Simulation summary

- monoclinic HgZnSSe (Pm), (010) surface, 14.1 Å film: DFT (PBEsol) calculated E_gap 0.92 eV
- L12 TaRh3, (111) surface, 17.8 Å film: vdW-DF3-opt1 electronic DOS in a window of about ±0.2 eV centered on the Fermi energy 0.746 states/eV per atom